At the r²SCAN+D3(BJ)-ATM level, CuNbO3 in C2/m (remark: without LO-TO splitting) shows a highest Γ-point phonon frequency of 883 cm^-1.
At the PET-MAD-S 1.6 (machine-learned potential) level, MgCd2TeSe2 in C2/m shows an average volume per atom of 24 Å³ per atom.